Calculated properties

AgNaSe$_{2}$(10$\bar{1}$) surface in C2/m by r2SCAN+rVV10 -> surface energy 0.32 J/m^2
AsCuGeSe in R3m by r2SCAN, for the best-conducting or the mean polarisation (remark: above a zero of ε1 at 0.49 eV that is too damped to count) -> lowest plasmon energy (best-conducting or mean polarization) 17.42 eV
Cu$_{2}$O$_{2}$Pb in C2/c, temperature: 900, bands: hse06, carriers: electrons, doping: 19 by AMSET without the carriers' screening of phonons (r2SCAN's bands fitted to HSE06's, with spin-orbit coupling) -> electron mobility at 900 K (AMSET) 13 cm² V⁻¹ s⁻¹, second-best-axis μ$_{n}$ at 900 K computed with AMSET 12 cm² V⁻¹ s⁻¹, Fröhlich scattering fraction for electrons in the impurity-free crystal at 900 K 99 %, electron POP scattering rate at 900 K (undoped crystal) 292.2 per ps, AMSET-calculated mobility at 900 K for an electron concentration of 10¹⁹ cm⁻³ 12 cm² V⁻¹ s⁻¹, σ (AMSET, n$_{e}$ = 10¹⁹ cm⁻³, T = 900 K) 19 S/cm
NaGaSb4 in F222 by r2SCAN+rVV10 -> average volume per atom 31.8 A^3/atom
Ag$_{2}$MgTe$_{2}$ in Fdd2, carriers: both by HSE06 with spin-orbit coupling where it matters, over all directions -> electron effective mass m* 0.13 mₑ
Hf$_{3}$LaO$_{27}$Sr$_{8}$V$_{6}$ in P$\bar{3}$1m by DFT-r2SCAN (remark: the magnetic order is undecided) -> net spin moment 0.00 μ_B/atom
Ge$_{7}$S$_{3}$Tl$_{4}$ in P$\bar{3}$m1 by r2SCAN+rVV10 -> net spin moment 0.00 μ_B/atom
As$_{2}$CdGe$_{4}$ in I4$_{1}$/amd by DFT-r2SCAN -> B$_{0}$ 63 GPa
Co$_{3}$Fe$_{4}$Ni in Im$\bar{3}$m by DFT-r2SCAN -> maximum magnetic moment on an individual atom 3.09 Bohr magnetons, magnetization 2.34 T, magnitude of the spin polarisation P at the Fermi energy 67 %, energetic preference for ferromagnetism over the lowest-lying alternative ordering 176 meV per magnetic atom
Bi$_{5}$Te$_{7}$Y$_{6}$(001) surface in C222 by r2SCAN+rVV10 -> surface energy 0.59 J/m^2
γ-GeTe(100) surface in Pnma by r2SCAN+rVV10 -> ionization potential (IP) 4.37 eV
CuKS$_{2}$ in P4/mbm by DFT-r2SCAN -> net spin moment 0.00 μ_B/atom
LaLiMg$_{2}$(210) surface in F$\bar{4}$3m by DFT-r2SCAN -> electron work function 2.99 eV
Cs$_{2}$Ni$_{6}$P$_{6}$Th in I4/mmm by DFT-r2SCAN -> charge-current spin polarization P$_{j}$ (majority spin positive) 0.00 %, ω$_{p}$,min over all directions 0.37 eV, largest plasma energy ħω_p along any direction 4.93 eV, ρλ figure of merit 15.3 10⁻¹⁶ Ω m², best-axis ρλ product 10.3 10⁻¹⁶ Ω m², square root of the Fermi-surface average of v_F² 4.83 10⁵ m/s
AgBiO$_{2}$ in P2$_{1}$/m by DFT-r2SCAN -> calculated minimum direct energy gap 2.24 eV
Br$_{2}$Pd in Pnnm by DFT-r2SCAN -> E$_{f}$ -0.41 eV atom⁻¹ [observed: formation enthalpy -104 kJ/mol (PdCl2 type)]
Ag$_{4}$Au$_{2}$Bi in Cmcm by DFT-r2SCAN -> B$_{0}$ 89 GPa
Mn$_{3}$Pd$_{2}$Rh in C2/m by DFT-r2SCAN -> average volume per atom 14.5 A^3/atom
CrInO$_{3}$ in R$\bar{3}$, temperature: 300 by Boltzmann equation in r2SCAN -> average phonon linewidth-to-frequency ratio at 300 K from the Boltzmann transport equation with r2SCAN 1.10 %, off-diagonal share of the lattice thermal conductivity at 300 K from r2SCAN Boltzmann transport 1.00 %
B$_{2}$Co$_{2}$Li in I4/mmm by DFT-r2SCAN -> average volume per atom 9.2 A^3/atom
CuLa$_{2}$SeSi in P6$_{3}$/mmc, spin-orbit: if heavy by DFT-r2SCAN -> line resistivity at 8 nm linewidth and 300 K (square cross-section, r2SCAN with any spin-orbit coupling correction) 63.2 μΩ cm
Ga4WO6Se2 in Pm by HSE06 with spin-orbit coupling -> HSE06+SOC band gap 1.63 eV, VB-edge spin splitting Δ$_{v}$ from HSE06 532 meV, conduction-band-edge spin splitting calculated with HSE06 230 meV, valley splitting at the valence band maximum (HSE06) 532 meV, HSE06+SOC band gap indirectness (E$_{dir}$ − E$_{g}$) 0.03 eV
MnGe(BO3)2 in R-3 by r2SCAN+U -> theoretical density 4.42 g/cm³, E$_{hull}$ (compound itself excluded from the hull) -1 meV atom⁻¹
La$_{2}$O$_{2}$Te in I4/mmm by r2SCANh -> E$_{f}$ -3.35 eV atom⁻¹